Task: estimate the RPBE//rev-vdW-DF2 result for SiH2N(CH3)2(ads) → N(CH3)2(ads) + SiH2(ads) on TiSi(210) (Si termination, cell axes b < c < a) (remark: not checked against measurements).
Answer: reaction energy with each species adsorbed separately 0.43 eV

Q: What does rev-vdW-DF2//r2SCAN+rVV10 give for the reaction Mo(CO)6 → Mo(CO)5* + CO at a full inhibitor layer of methanethiol (bound by MeSH + OH* → CH3S* + H2O; 4.5 per nm²) on a-Al2O3 with an OH site density of 7.2 sites/nm² (1.11 nm² supercell) (remark: not checked against measurements; from a constrained structure, not a true saddle; one patch of a glass that a learned potential made; the slab has a lower form)?
A: The apparent activation energy relative to the separated reactants is 2.25 eV and the transition-state energy relative to the adsorbed state is 2.79 eV.

Task: estimate the HSE06 result for a Sn_Hf-V_O pair in m-HfO2 (charge -1, spin 1/2, on the O site with 3 Hf at a mean 2.08 Å, about C1 symmetry, nucleus: O with 3 Hf at 2.08 to 2.14 Å, 2.89 Å from the atom with the most spin).
Answer: p-orbital spin population in the atom's PAW sphere 0.010 electrons

Q: What does optB88-vdW give for MoOCl4 adsorbed on bare C54-TiSi2(001) (coverage 0.64 per nm², intact) (remark: partly dissociated, with a bond stretched by over 18%; the thin slab distorts; the surface is metastable, as it has a lower form; at best metastable, as a reacted form is lower in r2SCAN+rVV10)?
A: The d_min(O_ads-Ti_surf) is 1.81 Å.